Simulation summary

When BN [F-43m, No. 216] (sheared along [11-2] on (111), cell otherwise free to relax) is calculated with r2SCAN (remark: this method missed its lab check), the theoretical strength in shear τ_th (first local maximum of the Cauchy stress) is 67.1 GPa and the theoretical strength as a fraction of the shear modulus (τ_th/μ) is 0.186.

When the ligand transfer F* + CCl4 → Cl* + CFCl3, which hands Cl to a top Ga atom (originally bonded to 3 F and 2 O) on fluorinated β-Ga2O3(010) with 11.6 F/nm² (lateral cell area of 1.37 nm²) is calculated with ωB97M-V//r2SCAN+rVV10 (remark: r2SCAN+rVV10 missed its lab check on barriers; the saddle may be that of another motion; the surface is metastable, as it has a lower form), the reaction barrier with respect to the adsorbed reactant is 0.62 eV, the energy of the TS referenced to the separated reactants is 0.01 eV and the reverse barrier from the adsorbed products is 0.55 eV.

We ran r2SCAN on a Zn atom (bonded to 4 O at 1.92 to 2.06 Å) in amorphous indium gallium zinc oxide with an atomic ratio of In:Ga:Zn = 10:1:1 (pristine, quenched model 2) (remark: such values missed their lab check; a learned potential made the glass) and found that its ⁶⁷Zn quadrupolar coupling constant C_Q is 20.7 MHz and its electric field gradient asymmetry parameter is 0.69.

We ran rev-vdW-DF2//r2SCAN+rVV10 on the removal of one surface atom as SiCl4(g) on initially clean β-Si3N4(10-10) with 3.0 N/nm² replaced by Cl (3 Cl per N) (lateral cell area of 1.32 nm²) (remark: not checked against measurements; a rebuilt layer, which a real surface needn't reach; an upper bound; this coverage is unstable against its neighbours, or a lower structure was missed) and found that its E_removal (easiest site found, any ligands from the surface) is 5.35 eV.